Calculated properties

compound  space group  system  method  result
Ni2Mo3O8  P6_3mc  neutral Mo vacancy, 26-site supercell  r²SCAN+rVV10  total spin magnetic moment of the cell 8 μ_B; max. atomic spin moment ms 1.657 μ_B
Hf3Te2  I4/mmm  Se substituting for Te, 1 in 10  r²SCAN  mean density of states in a window of roughly ±0.4 eV centred on EF 0.494 states/eV per atom